Computed values

A (11-20) slab of ScHfN (P3m1, trigonal) (4.8 Å thick film) was studied in rMS-RPBEl, where its N(E) within ~0.2 eV of E<sub>F</sub> equals 1.054 states/eV per atom.